Computed values

* Ag<sub>2</sub>SrZn (R3m, No. 160): r²SCAN formation energy -0.2 eV per atom
* Li<sub>2</sub>PbS<sub>2</sub>Se<sub>2</sub>Sn (C2, No. 5), S-site Te, 1/8 substitution: HSE12 calculated widest gap near the Fermi level 2.579 eV, calculated gap between filled and empty levels 2.579 eV
* CaGaPt(11-20) slab (P-6m2, No. 187), thickness t = 6.4 Å: HISS calculated band gap 0.0 eV
* Al<sub>3</sub>Cu<sub>4</sub>Ir<sub>3</sub>(1 0 0) slab (P2/m, No. 10), thickness t = 5.6 Å: HSE06 density of states within about 0.2 eV of the Fermi level 0.317 states/eV per atom
* Al<sub>3</sub>As<sub>2</sub>Ga<sub>3</sub>P<sub>4</sub> (P-4m2, No. 115), neutral vacancy on the Al sublattice (next to 4 P), 24-atom supercell, elemental reference states: r²SCAN formation energy 5.4 eV
* BrCl<sub>5</sub>Cs<sub>2</sub>Ge(1 0 0) slab (I4mm, No. 107), thickness t = 14.7 Å: LDA ionization energy 6.8 eV
* Bi2Se3 (P21/m), (100) surface, 21.7 Å film: r²SCAN surface energy 0.1 J/m²
* AgGaHg<sub>2</sub>Se<sub>4</sub> (Ama2, No. 40): r²SCAN volume 27 Å³ per atom
* CaLaS2, (110) film, about 12 Å thick ({100} on the underlying cubic axes), with Pb for the outermost Ca: HSEsol work function 2.0 eV
* Mg2PbF6 (P-31m), neutral Mg vacancy, 27-atom cell: PBEsol calculated widest gap near the Fermi level 5.248 eV, calculated gap between filled and empty levels 0.000 eV
* Ba<sub>2</sub>CaS<sub>3</sub> (P-3m1, No. 164), Ba-site Cs, 1/8 substitution: PBEsol substitution energy 3.8 eV
* Lu2C3N6 (R32): HSE06 calculated widest gap near the Fermi level 4.952 eV, calculated gap between filled and empty levels 4.952 eV